{"formula": "Bi2Cs2PaS6", "sg": "No. 12", "xc": "r2SCAN+rVV10", "conduction-band effective mass [mₑ]": 1.20}
{"formula": "CaY2PtO6", "sg": "P21/c", "xc": "r2SCAN meta-GGA", "band gap Eg neglecting spin-orbit coupling (r2SCAN) [eV]": 2.64}
{"formula": "YAu2Zn3", "sg": "P6/mmm", "xc": "r2SCAN meta-GGA", "hyperbolic spectral bandwidth Δ(ħω) [eV]": 0.00, "average interband ε₂ between 800 and 2500 nm": 50}
{"formula": "Ti2Ni3Cu2", "sg": "C2/m", "xc": "r2SCAN meta-GGA", "mean atomic volume [A^3/atom]": 12.1}